Computed values

compound  symmetry  system  functional  remark  result
ordered Hf0.5Zr0.5O2  Pc  Ta_Hf–V_O pair, polar orthorhombic phase, Hf and Zr in alternate (001) planes, charge +3, on the O site with 2 Hf at 2.13 to 2.25 Å and 2 Zr at 2.13 to 2.26 Å  r²SCAN  such values missed their lab check, which had only other elements  initial-state Zr 3d binding-energy shift from the perfect crystal (one atom 2.9 Å from the defect's centre) 0.33 eV; initial-state Hf 4f binding-energy shift from the perfect crystal (one atom 3.1 Å from the defect's centre) 0.47 eV; initial-state Zr 3d binding-energy shift from the perfect crystal (one atom 3.1 Å from the defect's centre) 0.44 eV
monoclinic ZrO2  P21/c  La on Zr's site next to interstitial H, charge 0  r²SCAN  such values missed their lab check, which had only other elements  initial-state Zr 3d binding-energy shift from the perfect crystal (one atom 2.6 Å from the defect's centre, the lower in value of 2 sorts there) -0.05 eV; initial-state Zr 3d binding-energy shift from the perfect crystal (one atom 2.6 Å from the defect's centre, the higher in value of 2 sorts there) 0.19 eV; initial-state Zr 3d binding-energy shift from the perfect crystal (one atom 4.4 Å from the defect's centre) 0.05 eV